Simulation summary

Tl2SnPbS3 (space group Cm) by mBEEF (remark: doubtful: it includes the strain energy of another functional's geometry) -> E_mix (ref. Tl₂Pb₂S₃ and Tl₂Sn₂S₃, both C2/m) 0.854 meV per atom